Computed values

[r2SCAN] wurtz-stannite Cu2MnSiSe4: vibrational free energy at 50 K = 31 meV/atom, vibrational free energy at 100 K = 26 meV/atom, vibrational free energy at 200 K = 5 meV/atom, vibrational free energy at 298 K = -26 meV/atom, vibrational free energy at 600 K = -166 meV/atom, vibrational free energy at 1000 K = -410 meV/atom
[r2SCAN] LaPt2B [P6222]: vibrational free energy at 50 K = 36 meV/atom, vibrational free energy at 100 K = 30 meV/atom, vibrational free energy at 200 K = 7 meV/atom, vibrational free energy at 298 K = -27 meV/atom, vibrational free energy at 600 K = -170 meV/atom, vibrational free energy at 1000 K = -418 meV/atom
[r2SCAN] Ag3Ga2AlSe6 [I-4]: vibrational free energy at 50 K = 26 meV/atom, vibrational free energy at 100 K = 20 meV/atom, vibrational free energy at 200 K = -6 meV/atom, vibrational free energy at 298 K = -42 meV/atom, vibrational free energy at 600 K = -196 meV/atom, vibrational free energy at 1000 K = -460 meV/atom
[r2SCAN] La4Bi2O9 [P1]: vibrational free energy at 50 K = 46 meV/atom, vibrational free energy at 100 K = 43 meV/atom, vibrational free energy at 200 K = 28 meV/atom, vibrational free energy at 298 K = 3 meV/atom, vibrational free energy at 600 K = -112 meV/atom, vibrational free energy at 1000 K = -322 meV/atom